Simulation summary

LaCu2BiO2S2 (P4mm) (on the lattice of LaCu2BiO2Se2) was studied in PBEsol, where its mean nearest-neighbour distance equals 2.356 Å and its mean bond length between the S site and its 4 nearest neighbours equals 2.411 Å.
HfTi2Cu3 (P-3m1) (on the lattice of HfTi2Zn3) was studied in r²SCAN, where its mean nearest-neighbour distance equals 2.724 Å and its Cu-site bond distance averaged over the first neighbor shell equals 2.890 Å.
Ba2V3O9 (P21) (+2.25% uniaxial strain along [001], other dimensions held) was studied in r²SCAN, where its mean nearest-neighbour distance equals 1.839 Å, its shortest V–neighbor distance in the first coordination shell equals 1.647 Å and its d_max from V to its first coordination shell equals 1.827 Å.
Within r²SCAN, Li2TlSbO4 (I-42m) (on the lattice of Li2TlAsO4) is found to have a mean nearest-neighbour distance of 2.014 Å and a mean bond length between the Sb site and its 4 nearest neighbours of 1.882 Å.
Ru2GaP (P4/mmm) (on the lattice of Ru2AlP) was studied in r²SCAN, where its mean nearest-neighbour distance equals 2.520 Å and its mean bond length between the Ga site and its 14 nearest neighbours equals 2.751 Å.
LaRh2NiB (P4/mmm) (on the lattice of ScRh2NiB) was studied in r²SCAN, where its mean nearest-neighbour distance equals 2.154 Å and its mean bond length between the La site and its 12 nearest neighbours equals 2.842 Å.
Within r²SCAN+rVV10, V3MoSe2Te6 (P3m1) (on the lattice of W3MoSe2Te6) is found to have a mean nearest-neighbour distance of 2.650 Å and a mean bond length between the V site and its 6 nearest neighbours of 2.630 Å.
Within r²SCAN, VP4 (vanadium tetraphosphide) (C2/c) (-2.4% biaxial strain in the (100) plane, other dimensions held) is found to have a mean nearest-neighbour distance of 2.217 Å, a shortest P–neighbor distance in the first coordination shell of 2.191 Å and a d_max from P to its first coordination shell of 2.381 Å.
Ti2SnN (R-3m) (on the lattice of Ti2GeN) was studied in r²SCAN, where its mean nearest-neighbour distance equals 2.236 Å and its mean bond length between the Sn site and its 12 nearest neighbours equals 2.920 Å.
Hf3Se4Te2 (C2/m) (-4.5% biaxial strain in the (100) plane, other dimensions held) was studied in r²SCAN+D3(BJ), where its mean nearest-neighbour distance equals 2.677 Å, its shortest Se–neighbor distance in the first coordination shell equals 2.627 Å and its d_max from Se to its first coordination shell equals 2.658 Å.
Ag5Al (P4/mmm) (+1.5% uniaxial strain along [100], other dimensions held) was studied in r²SCAN, where its mean nearest-neighbour distance equals 2.845 Å, its shortest Ag–neighbor distance in the first coordination shell equals 2.782 Å and its d_max from Ag to its first coordination shell equals 2.957 Å.
Within r²SCAN, In5AlP4As2 (P3m1) (on the lattice of In5AlP4Sb2) is found to have a mean nearest-neighbour distance of 2.592 Å and a mean bond length between the As site and its 4 nearest neighbours of 2.671 Å.
Within r²SCAN, PtMn (Pm-3m) (on the lattice of NiMn) is found to have a mean nearest-neighbour distance of 2.528 Å and a mean bond length between the Pt site and its 8 nearest neighbours of 2.528 Å.
ordered ScTe0.5Se1.5 (P-4m2) (on the lattice of Y2TeSe3) was studied in PBEsol, where its mean nearest-neighbour distance equals 2.840 Å and its mean bond length between the Sc site and its 9 nearest neighbours equals 3.054 Å.
Within HSE06, SrWS4 (I41/a) (on the lattice of CaWS4) is found to have a mean nearest-neighbour distance of 2.317 Å and a mean bond length between the Sr site and its 8 nearest neighbours of 3.060 Å.
Hg4SeTe3 (Amm2) (on the lattice of Cd4SeTe3) was studied in r²SCAN, where its mean nearest-neighbour distance equals 2.753 Å and its mean bond length between the Hg site and its 4 nearest neighbours equals 2.795 Å.
LaAuGa6 (P4/mmm) (+2% biaxial strain in the (100) plane, other dimensions held) was studied in r²SCAN, where its mean nearest-neighbour distance equals 2.690 Å, its shortest Au–neighbor distance in the first coordination shell equals 2.657 Å and its d_max from Au to its first coordination shell equals 2.683 Å.
Within r²SCAN, Ba2Y2Ag2SeS5 (Cm) (on the lattice of Ba2La2Ag2SeS5) is found to have a mean nearest-neighbour distance of 2.812 Å and a mean bond length between the Y site and its 6 nearest neighbours of 2.851 Å.
Within r²SCAN, Sc3PdN (I4/mcm) (on the lattice of Sc3PdO) is found to have a mean nearest-neighbour distance of 2.319 Å and a mean bond length between the N site and its 6 nearest neighbours of 2.207 Å.
GaAlNP (P3m1) (on the lattice of GaAlNAs) was studied in r²SCAN, where its mean nearest-neighbour distance equals 2.079 Å and its mean bond length between the P site and its 4 nearest neighbours equals 2.319 Å.
Within r²SCAN, K2MnI5Br (I4mm) (on the lattice of Rb2MnI5Br) is found to have a mean nearest-neighbour distance of 2.941 Å and a mean bond length between the K site and its 12 nearest neighbours of 3.966 Å.
ordered ScZn2Al0.5Ga1.5 (C222) (on the lattice of Y2Zn4AlGa3) was studied in r²SCAN, where its mean nearest-neighbour distance equals 2.573 Å and its mean bond length between the Sc site and its 16 nearest neighbours equals 3.246 Å.
Within r²SCAN, CoRh2Pt (I-4m2) (on the lattice of RuRh2Pt) is found to have a mean nearest-neighbour distance of 2.698 Å and a mean bond length between the Co site and its 12 nearest neighbours of 2.707 Å.
Within PBEsol, TaV2N3 (P4/mmm) (on the lattice of TaNb2N3) is found to have a mean nearest-neighbour distance of 2.095 Å and a mean bond length between the V site and its 4 nearest neighbours of 2.116 Å.
TiPt5P (P4/mmm) (+2.25% shear strain between [110] and [001]) was studied in r²SCAN, where its mean nearest-neighbour distance equals 2.527 Å, its shortest Pt–neighbor distance in the first coordination shell equals 2.431 Å and its d_max from Pt to its first coordination shell equals 2.806 Å.
Within r²SCAN, Pd4AuSn (C2/m) (+1.5% uniaxial strain along [001], other dimensions held) is found to have a mean nearest-neighbour distance of 2.791 Å, a shortest Au–neighbor distance in the first coordination shell of 2.814 Å and a d_max from Au to its first coordination shell of 2.950 Å.
Within HSE06, ordered Cd0.25Hg0.25Zn0.5S (P-42m) (+3.6% shear strain between [110] and [001]) is found to have a mean nearest-neighbour distance of 2.405 Å, a shortest S–neighbor distance in the first coordination shell of 2.358 Å and a d_max from S to its first coordination shell of 2.549 Å.
Within HSE06, ordered In0.6Al0.4P0.4As0.6 (R3m) (+1% biaxial strain in the (0001) plane, other dimensions held) is found to have a mean nearest-neighbour distance of 2.512 Å, a shortest In–neighbor distance in the first coordination shell of 2.560 Å and a d_max from In to its first coordination shell of 2.641 Å.
Within r²SCAN, TaMo2W3 (P4/mmm) (on the lattice of TaNb2W3) is found to have a mean nearest-neighbour distance of 2.783 Å and a mean bond length between the Mo site and its 8 nearest neighbours of 2.778 Å.
Within r²SCAN, TiTa2Nb3 (P4/mmm) (+3% uniaxial strain along [110], other dimensions held) is found to have a mean nearest-neighbour distance of 2.839 Å, a shortest Nb–neighbor distance in the first coordination shell of 2.826 Å and a d_max from Nb to its first coordination shell of 2.924 Å.
Pd2Si (Immm) (on the lattice of Cu2Si) was studied in r²SCAN, where its mean nearest-neighbour distance equals 2.451 Å and its mean bond length between the Pd site and its 12 nearest neighbours equals 2.571 Å.
Within PBEsol, Mo2Ru3Ni (P-6m2) (+6.75% shear strain between [11-20] and [1-100]) is found to have a mean nearest-neighbour distance of 2.597 Å, a shortest Ru–neighbor distance in the first coordination shell of 2.551 Å and a d_max from Ru to its first coordination shell of 2.801 Å.